## rhombohedral Al3GaAs3Sb [R3m, #160]
LDA results
remark: doubtful: the gap is so narrow that the bands may be inverted
mean electron effective mass: 0.07 electron masses